First-principles data

r2SCAN+rVV10 gives MgO4Zn3 in Cm (remark: doubtful: it includes the strain energy of another functional's geometry) a ΔE vs. Cc order of -0.520 meV per atom. revTPSS predicts that dicopper tin trisulfide in Cm (Cm atomic arrangement) (remark: doubtful: it includes the strain energy of another functional's geometry) has a ΔE vs. Cc order of 58.83 meV per atom. GGA-PBE predicts that YGaAlN3 in P1 (remark: doubtful: it includes the strain energy of another functional's geometry) has a ΔE vs. Cc order of 1.732 meV per atom.